When NbWS3Se [C2/m] is calculated with vdW-DF-C09 (remark: doubtful: it includes the strain energy of another functional's geometry), the energy of formation is -1.08 eV/atom.